formula	case	functional	remark	shortest bond from adsorbate N to surface Ir [Å]	N-N bond length within the adsorbate [Å]
N<sub>2</sub> on Ir(111) at an initial Cp coverage of 1.9 nm⁻²	surface cell area 1.61 nm²	rev-vdW-DF2	the layer has a lower arrangement that the search missed	1.89	1.13